First-principles data

crystal & symmetry & system & method & result \\
\hline
In$_{2}$GaSe$_{2}$S & P3m1, trigonal & P = 0.5 GPa & HLE17 & electron effective mass m* 0.18 m₀ \\
RuCo$_{6}$Ag$_{3}$ intermetallic & P3m1, trigonal & +1.2% [1$\bar{1}$00] uniaxial strain & r2SCAN meta-GGA & theoretical bandgap 0.0 eV \\